DFT results

PET-OMat-S (machine-learned potential) predicts that Cs3RbOI2 (space group Immm) (+2% biaxial strain in the (001) plane) has a volume per atom of 49 A^3/atom.

DFT-PBEsol predicts that Mg4CuGa (space group #97) (+1.6% equibiaxial strain in (110)) has a volume per atom of 19 A^3/atom.

DFT-PBEsol predicts that NaLiSc2S4 (space group #156) (at a pressure of 8 GPa) has a volume per atom of 17 A^3/atom.

DFT (r2SCAN) predicts that NbPd3Pt5 (space group #44) has a volume per atom of 15 A^3/atom.